DFT results

Formula & Symmetry & Functional & Result \\
\hline
Al2 Ba1 Cd3 F2 O10 Si2 & C2, No. 5 & r²SCAN & density ρ 4.87 g cm⁻³; decomposition energy (negative if stable) 32 meV/atom; cohesive energy 5.34 eV atom⁻¹ \\
C8 Sc4 Zr5 & P-3m1, No. 164 & r²SCAN & density ρ 5.07 g cm⁻³; decomposition energy (negative if stable) 47 meV/atom; cohesive energy 7.01 eV atom⁻¹; DOS(E$_{F}$) 0.27 per eV per atom \\